First-principles data

Formula; System; Theory; Remark; Result
indium gallium oxide (amorphous, 1 In per 2 Ga); O atom (bonded to 2 In and 1 Ga at 1.79 to 2.17 Å) (the higher in coupling of 2 such), quenched sample no. 3, free of defects; HSE06 on r2SCAN geometries; "such values missed their lab check; a learned potential made the glass"; C_Q (e²qQ/h) of ¹⁷O 5.77 MHz
amorphous mixed oxide of indium, gallium and zinc in the atomic proportions 2:1:3; "O atom (bonded to 2 In and 1 Zn; 3.11 Å from the defect) at an O vacancy (charge 0; the missing O was bonded to 3 In; nearest metals In at 1.9 Å, In at 2.0 Å, In at 2.6 Å, Ga at 2.7 Å and Ga at 3.2 Å)"; r2SCAN; "such values missed their lab check; a learned potential made the glass"; "C_Q (e²qQ/h) of ¹⁷O 5.13 MHz; EFG asymmetry parameter η 0.36"
amorphous In-Ga-Zn oxide (In:Ga:Zn = 1:2:1); "O atom (bonded to 2 Ga and 1 Zn; 3.36 Å from the defect) at an O vacancy holding one H (charge -1; as H on metal; the missing O was bonded to 1 In, 1 Ga and 1 Zn; nearest metals Ga at 1.6 Å, Zn at 1.7 Å, In at 2.5 Å, Zn at 3.2 Å and Ga at 3.2 Å)"; HSE06 on r2SCAN geometries; "such values missed their lab check; a learned potential made the glass; metals trap two of the electrons, and in HSE06 such forms are almost never as stable as charge +1"; C_Q (e²qQ/h) of ¹⁷O 6.60 MHz
amorphous In-Ga oxide (In:Ga = 1:5); "O atom (bonded to 2 Ga; 3.11 Å from the defect) at interstitial H (charge -1; as a hydroxyl; nearest metals Ga at 2.6 Å, In at 2.7 Å, Ga at 2.8 Å, Ga at 3.1 Å and Ga at 3.2 Å)"; r2SCAN; "such values missed their lab check; a learned potential made the glass; metals trap two of the electrons, and in HSE06 such forms are almost never as stable as charge +1; includes a lasting rearrangement of the glass"; "C_Q (e²qQ/h) of ¹⁷O -7.32 MHz; EFG asymmetry parameter η 0.27"
indium zinc oxide (amorphous, 5 In per 1 Zn); O atom (bonded to 3 In and 1 Zn at 2.02 to 2.21 Å), quenched sample no. 7, free of defects; r2SCAN; "such values missed their lab check; a learned potential made the glass"; "C_Q (e²qQ/h) of ¹⁷O 1.89 MHz; EFG asymmetry parameter η 0.56"
amorphous mixed oxide of indium, gallium and zinc in the atomic proportions 1:1:4; "O atom (bonded to 1 In and 3 Zn; 2.73 Å from the defect) at interstitial H (charge -1; as H on metal; nearest metals Zn at 1.6 Å, Zn at 1.8 Å, Zn at 2.7 Å, Zn at 3.0 Å and Ga at 3.1 Å)"; r2SCAN; "such values missed their lab check; a learned potential made the glass; usually not the lowest form at this charge"; "C_Q (e²qQ/h) of ¹⁷O 2.61 MHz; EFG asymmetry parameter η 0.81"
gallium zinc oxide (amorphous, 2 Ga per 1 Zn); "O atom (bonded to 3 Ga; 2.60 Å from the defect) at interstitial H (charge -1; as H on metal; nearest metals Ga at 1.6 Å, Ga at 2.5 Å, Zn at 2.6 Å, Ga at 2.9 Å and Ga at 3.1 Å)"; HSE06 on r2SCAN geometries; "such values missed their lab check; a learned potential made the glass; usually not the lowest form at this charge"; C_Q (e²qQ/h) of ¹⁷O 4.73 MHz
a-Ga2O3; "O atom (bonded to 3 Ga; 2.91 Å from the defect) at an O vacancy holding one H (charge +1; as H on metal; the missing O was bonded to 3 Ga; nearest metals Ga at 2.0 Å, Ga at 2.0 Å, Ga at 2.2 Å, Ga at 3.1 Å and Ga at 3.3 Å)"; HSE06 on r2SCAN geometries; "such values missed their lab check; a learned potential made the glass"; C_Q (e²qQ/h) of ¹⁷O 4.66 MHz
indium gallium oxide (amorphous, 1 In per 1 Ga); "O atom (bonded to 2 In and 1 Ga; 3.78 Å from the defect) at interstitial H (charge -1; as a hydroxyl; nearest metals Ga at 2.3 Å, Ga at 2.6 Å, In at 2.6 Å, Ga at 2.6 Å and In at 2.7 Å)"; r2SCAN; "such values missed their lab check; a learned potential made the glass; metals trap two of the electrons, and in HSE06 such forms are almost never as stable as charge +1; includes a lasting rearrangement of the glass"; "C_Q (e²qQ/h) of ¹⁷O 5.10 MHz; EFG asymmetry parameter η 0.34"
amorphous In-Ga-Zn oxide (In:Ga:Zn = 1:3:2); O atom (bonded to 1 In, 1 Ga and 1 Zn at 1.92 to 2.05 Å), defect-free, quenched sample 8; r2SCAN; "such values missed their lab check; a learned potential made the glass"; "C_Q (e²qQ/h) of ¹⁷O 3.57 MHz; EFG asymmetry parameter η 0.72"
amorphous mixed oxide of indium, gallium and zinc in the atomic proportions 1:1:2; "O atom (bonded to 1 In, 1 Ga and 2 Zn; 2.98 Å from the defect) at an O vacancy holding one H (charge -1; as H on metal; the missing O was bonded to 2 In and 2 Zn; nearest metals Zn at 1.9 Å, In at 2.1 Å, Zn at 2.7 Å, In at 3.0 Å and Ga at 3.2 Å)"; HSE06 on r2SCAN geometries; "such values missed their lab check; a learned potential made the glass; metals trap two of the electrons, and in HSE06 such forms are almost never as stable as charge +1"; C_Q (e²qQ/h) of ¹⁷O -2.28 MHz
amorphous In-Ga oxide (In:Ga = 3:1); "O atom (bonded to 3 In and 1 Ga; 3.40 Å from the defect) at interstitial H (charge +1; as a hydroxyl; nearest metals In at 2.5 Å, In at 2.7 Å, In at 2.9 Å, In at 3.2 Å and In at 3.3 Å)"; HSE06 on r2SCAN geometries; "such values missed their lab check; a learned potential made the glass"; C_Q (e²qQ/h) of ¹⁷O 3.62 MHz